First-principles data

We ran PBEsol on ordered NiGe₀.₅Si₀.₅ [Pmn2₁, no. 31] (-2% isotropic strain within the (001) plane) and found that its unit-cell parameter a is 3.304 angstrom, its unit cell dimension b is 5.146 angstrom, its lattice constant c is 5.761 angstrom, its D_calc is 7.394 g/cm3, its average nearest-neighbor distance is 2.281 angstrom and its minimum first-shell distance around Ge is 2.315 angstrom. When sodium chromium oxide (NaCrO₂) [C2/m, no. 12] (under an applied pressure of 4 GPa) is calculated with PBEsol, the unit-cell parameter a is 4.992 angstrom, the unit cell dimension b is 2.959 angstrom, the lattice constant c is 5.536 angstrom, the D_calc is 4.574 g/cm3, the average nearest-neighbor distance is 2.067 angstrom and the minimum first-shell distance around O is 1.991 angstrom. We ran PBEsol on InNb₄C₃ [P6₃/mmc, no. 194] and found that its unit-cell parameter a is 3.140 angstrom, its lattice constant c is 24.75 angstrom, its D_calc is 8.213 g/cm3, its average nearest-neighbor distance is 2.289 angstrom, its minimum first-shell distance around C is 2.150 angstrom and its maximum distance from C to its first-shell neighbors is 2.245 angstrom. When CaSrNF [R3m] (+1% biaxial strain in the (0001) plane) is calculated with PBEsol, the unit-cell parameter a is 3.655 angstrom, the lattice constant c is 17.66 angstrom, the D_calc is 3.918 g/cm3, the average nearest-neighbor distance is 2.510 angstrom, the minimum first-shell distance around F is 2.653 angstrom and the maximum distance from F to its first-shell neighbors is 2.697 angstrom. When Bi₈Ni₃Tb₄ [P-4m2, no. 115] is calculated with PBE, the unit-cell parameter a is 4.532 angstrom and the lattice constant c is 18.88 angstrom. When Si₄CGe₃ [Amm2, no. 38] (uniaxially strained by +1% along [010]) is calculated with PBEsol, the unit-cell parameter a is 3.677 angstrom, the unit cell dimension b is 7.593 angstrom, the lattice constant c is 10.52 angstrom, the D_calc is 3.869 g/cm3, the average nearest-neighbor distance is 2.206 angstrom and the minimum first-shell distance around C is 2.104 angstrom. When chalcopyrite silver aluminum ditelluride (-0.8% isotropic strain within the (001) plane) is calculated with PBE, the unit-cell parameter a is 6.357 angstrom, the lattice constant c is 12.37 angstrom, the D_calc is 5.182 g/cm3, the average nearest-neighbor distance is 2.694 angstrom, the minimum first-shell distance around Te is 2.658 angstrom and the maximum distance from Te to its first-shell neighbors is 2.802 angstrom. Measurements on unstrained AgAlTe2 (chalcopyrite, I-42d) find a = 6.309, c = 11.85 Å (298 K). When Al₂NiPt [Pmn2₁, no. 31] (+1.5% isotropic strain within the (100) plane) is calculated with PBE, the unit-cell parameter a is 4.087 angstrom, the unit cell dimension b is 5.297 angstrom, the lattice constant c is 5.283 angstrom, the D_calc is 8.937 g/cm3, the average nearest-neighbor distance is 2.514 angstrom and the minimum first-shell distance around Pt is 2.547 angstrom. When an ultrathin sheet of hafnium nitride iodide (HfNI) is calculated with PBEsol, the unit-cell parameter a is 3.671 angstrom, the average nearest-neighbor distance is 2.440 angstrom, the vertical height h between the lowest and highest atoms is 6.895 angstrom, the minimum first-shell distance around I is 3.041 angstrom and the maximum distance from I to its first-shell neighbors is 3.671 angstrom. When fct FePt is calculated with PBEsol, the unit-cell parameter a is 3.174 angstrom, the lattice constant c is 2.696 angstrom, the D_calc is 15.34 g/cm3 and the average nearest-neighbor distance is 2.618 angstrom. Measurements on FePt (P4/mmm) find a = 2.719, c = 3.722 Å (ordered FePt, small tetragonal cell). Measurements on FePt (tetraferroplatinum, P4/mmm) find a density of 15.07 g/cm³. When ordered Ga₀.₅Al₀.₅As [P-4m2, no. 115] is calculated with PBEsol, the unit-cell parameter a is 4.015 angstrom, the lattice constant c is 11.32 angstrom, the D_calc is 4.488 g/cm3 and the average nearest-neighbor distance is 2.455 angstrom. We ran PBE on caesium silver antimony iodide (Cs₂AgSbI₆) [P4/mmm, no. 123] (under an applied pressure of 6 GPa) and found that its unit-cell parameter a is 5.684 angstrom, its lattice constant c is 11.35 angstrom, its D_calc is 5.692 g/cm3 and its average nearest-neighbor distance is 3.035 angstrom. When ordered Ta₀.₅Nb₀.₅C [R-3m, no. 166] (uniaxially strained by -1.5% along [1-100]) is calculated with PBEsol, the unit-cell parameter a is 3.110 angstrom, the lattice constant c is 15.48 angstrom, the D_calc is 11.34 g/cm3, the average nearest-neighbor distance is 2.205 angstrom, the minimum first-shell distance around Nb is 2.218 angstrom and the maximum distance from Nb to its first-shell neighbors is 2.231 angstrom. When Mn₂LuCsO₆ [P-6m2, no. 187] (under an applied pressure of 3 GPa) is calculated with PBE, the unit-cell parameter a is 5.512 angstrom, the lattice constant c is 4.821 angstrom, the D_calc is 6.725 g/cm3, the average nearest-neighbor distance is 2.077 angstrom, the minimum first-shell distance around O is 1.900 angstrom and the maximum distance from O to its first-shell neighbors is 1.917 angstrom. When Mo₂WNbS₈ [Pmm2, no. 25] is calculated with r2SCAN+D3(BJ), the unit-cell parameter a is 3.210 angstrom, the unit cell dimension b is 12.20 angstrom, the lattice constant c is 5.569 angstrom, the D_calc is 5.519 g/cm3, the average nearest-neighbor distance is 2.409 angstrom and the minimum first-shell distance around S is 2.399 angstrom. We ran PBE on Co₂Ca₃Ge₃ [Cmcm, no. 63] and found that its unit-cell parameter a is 4.211 angstrom, its unit cell dimension b is 10.91 angstrom and its lattice constant c is 13.95 angstrom. We ran r2SCAN on TaTiN₂ [P-6m2, no. 187] (under an applied pressure of 4 GPa) and found that its unit-cell parameter a is 2.934 angstrom, its lattice constant c is 5.334 angstrom, its D_calc is 10.72 g/cm3, its average nearest-neighbor distance is 2.150 angstrom and its average Ta-site bond length (6 nearest neighbors) is 2.167 angstrom. We ran PBE+D3(BJ) on ordered BiScSe₁.₅Te₁.₅ [Cm, no. 8] (under an applied pressure of 1.5 GPa) and found that its unit-cell parameter a is 14.19 angstrom, its unit cell dimension b is 3.848 angstrom, its lattice constant c is 9.812 angstrom, its D_calc is 6.994 g/cm3, its average nearest-neighbor distance is 2.795 angstrom and its minimum first-shell distance around Se is 2.694 angstrom. When Ruddlesden-Popper Sr2ZrO4 [I4/mmm] (at 4 GPa) is calculated with PBEsol, the unit-cell parameter a is 4.065 angstrom, the lattice constant c is 12.53 angstrom, the D_calc is 5.302 g/cm3, the average nearest-neighbor distance is 2.136 angstrom, the minimum first-shell distance around O is 2.033 angstrom and the maximum distance from O to its first-shell neighbors is 2.339 angstrom. When SnSiO4 [R-3m] (at 8 GPa) is calculated with r2SCAN, the unit-cell parameter a is 5.627 angstrom, the lattice constant c is 27.52 angstrom, the D_calc is 2.783 g/cm3, the average nearest-neighbor distance is 1.650 angstrom, the minimum first-shell distance around O is 1.577 angstrom and the maximum distance from O to its first-shell neighbors is 1.868 angstrom. When NiPtFeMn [P4mm, no. 99] is calculated with LDA, the unit-cell parameter a is 2.608 angstrom, the lattice constant c is 6.975 angstrom, the D_calc is 12.77 g/cm3, the average nearest-neighbor distance is 2.484 angstrom, the minimum first-shell distance around Fe is 2.423 angstrom and the maximum distance from Fe to its first-shell neighbors is 2.615 angstrom. We ran PBE+U on MnFe4O7 [C2/c] and found that its unit-cell parameter a is 13.38 angstrom, its unit cell dimension b is 9.363 angstrom, its lattice constant c is 5.553 angstrom and its conventional unit-cell parameter β is 108.1 °. When AlGaInN₃ [Cc, no. 9] (+1.2% isotropic strain within the (100) plane) is calculated with PBEsol, the unit-cell parameter a is 9.743 angstrom, the unit cell dimension b is 5.726 angstrom, the lattice constant c is 5.336 angstrom, the D_calc is 5.658 g/cm3, the average nearest-neighbor distance is 1.951 angstrom and the minimum first-shell distance around N is 1.896 angstrom. We ran PBEsol on ordered Ta₀.₂₅Nb₀.₇₅Co₂ [P3m1, no. 156] (FM spin arrangement) and found that its unit-cell parameter a is 4.701 angstrom, its lattice constant c is 7.645 angstrom, its D_calc is 10.57 g/cm3 and its average nearest-neighbor distance is 2.471 angstrom.